Simulation summary

compound, symmetry, system, expt., functional, remark, result
CsHSe, Pm, -, CsHSe (Pm-3m): formation enthalpy = -36.7 kcal/mol (298 K), HSE06, doubtful: it includes the strain energy of another functional's geometry, formation energy -0.77 eV/atom
Sr2Se3, I41md, at 4 GPa, -, HSE06, -, lattice constant a 5.748 Å; lattice constant c 15.72 Å; density 5.271 g/cm³; mean distance to the nearest neighbour 2.743 Å; shortest distance from Se to its first shell of neighbours 2.379 Å; longest distance from Se to its first shell of neighbours 3.136 Å
Hg5Se2Te3, R3m, -, -, SevenNet-l3i5 (machine-learned potential), -, lowest optical phonon at the zone centre (negative if imaginary) 15.94 cm⁻¹
GeSi7, P-4m2, -4.5% uniaxial strain along [001], -, PBEsol on HSE06 bands with spin–orbit coupling, -, "electron mobility at 300 K (mean over directions) 1381 cm²/(V s); electron mobility at 300 K (along the stress) 225.6 cm²/(V s); electron mobility at 300 K (across the stress, on average) 1959 cm²/(V s); hole mobility at 300 K (mean over directions) 6386 cm²/(V s); hole mobility at 300 K (along the stress) 6858 cm²/(V s); hole mobility at 300 K (across the stress, on average) 6150 cm²/(V s)"
GaInO3, Cmc21, +0.75% uniaxial strain along [100], -, rVV10, without LO-TO splitting, highest zone-center phonon frequency 664 cm-1
PbNiScLi, F-43m, -, -, WC, -, theoretical band gap 0.41 eV
GaK2Cl5, I4mm, -, -, PBEsol, -, formation energy -1.59 eV/atom
D022 Pd3Ta, I4/mmm, +1.5% biaxial strain in the (001) plane, -, r2SCAN, -, "density of states within about 0.2 eV of the Fermi level 0.352 states/eV per atom; mean Fermi velocity 5.457 10⁵ m/s; energy relative to the unstrained cell 6.804 meV/atom; mean in-plane stress, positive in tension 4.536 GPa"